Simulation summary

gas-phase ligand exchange between InF3 and SiH2Cl2 to form InClF2 and SiH2ClF by CCSD(T)//ωB97X-D3(BJ) (remark: not checked against measurements) → ΔH_rxn at 298 K -109.2 kJ mol⁻¹
gas-phase reaction Sc(Me-amd)3 → Sc(CH3NC(CH3)NCH2)(Me-amd) + HMe-amd, HMe-amd: N,N'-dimethylacetamidine, Me-amd: N,N'-dimethylacetamidinate by PBE0-D3(BJ) (remark: not checked against measurements) → enthalpy of reaction at 298 K 288.2 kJ mol⁻¹, reaction entropy change, ΔS_r, at 298 K and 1 bar 149 J/(mol K)
gas-phase reaction RuO3 → RuO2 + O by PBE0-D3(BJ) (remark: not checked against measurements) → enthalpy of reaction at 298 K 404.9 kJ mol⁻¹, reaction entropy change, ΔS_r, at 298 K and 1 bar 140 J/(mol K)
gas-phase reaction Ga(iPr)Cl2 → GaHCl2 + propene by ωB97M-V//PBE0-D3(BJ) (remark: not checked against measurements) → enthalpy of reaction at 298 K 108.8 kJ mol⁻¹, ΔG_rxn at 298 K and 1 bar 61 kJ mol⁻¹, ΔG_rxn at 500 K and 1 bar 27 kJ mol⁻¹, ΔG_rxn at 700 K and 1 bar -7 kJ mol⁻¹